Simulation summary

formula  space group  functional  energy by which the lowest direct gap exceeds the band gap with the DD-r2SCANH functional [eV]
monoclinic barium iodate (Ba(IO3)2)  Cc  DD-r2SCANH with spin-orbit coupling  0.07
orthorhombic perovskite strontium hafnate  Pnma  DD-r2SCANH with spin-orbit coupling  0.00
trigonal CaNiCo2O6  P-31m  DD-r2SCANH  0.05
Mg2W3O8  P63mc  DD-r2SCANH with spin-orbit coupling  0.07
Lu2O3  R-3c  DD-r2SCANH with spin-orbit coupling  0.00
HgSnF6  R-3  DD-r2SCANH with spin-orbit coupling  0.00
monoclinic KHgSbTe3  P21/c  DD-r2SCANH with spin-orbit coupling  0.11
rhombohedral KBaBiTeO6  R3  DD-r2SCANH with spin-orbit coupling  1.35
monoclinic aluminum niobate  C2/m  DD-r2SCANH with spin-orbit coupling  0.24
triclinic Cs3KHf2O6  P-1  DD-r2SCANH with spin-orbit coupling  0.02
orthorhombic NaGeB3  Pnnm  DD-r2SCANH with spin-orbit coupling  0.12
cubic InAl3Sb4  P-43m  DD-r2SCANH with spin-orbit coupling  0.00
InGaSe3  R3m  DD-r2SCANH with spin-orbit coupling  0.04
orthorhombic RbLi2I2Br  Pnma  DD-r2SCANH with spin-orbit coupling  0.00
double perovskite Ba2ScNbO6  -  DD-r2SCANH with spin-orbit coupling  0.00
ZnAl2TiN4  Pc  DD-r2SCANH with spin-orbit coupling  0.34